First-principles data

Task: estimate the PBEsol ΔSCF on r²SCAN+rVV10 geometries result for the 2×1-reconstructed Si(100) slab with both atoms of every dimer singly Br-terminated (remark: its lab check passed, but had no case like this).
Answer: vacuum-referenced Si 2p3/2 XPS binding energy of the interior component at a depth of roughly 6 Å (calibrated to a single measured peak) 104.76 eV